Hg2SiSe2S2 (P1) was studied in PBEsol+D3(BJ) (remark: doubtful: it includes the strain energy of another functional's geometry), where its ΔE_mix vs. I-4 Hg2SiS4 and I-4 Hg2SiSe4 equals 1.457 meV atom⁻¹.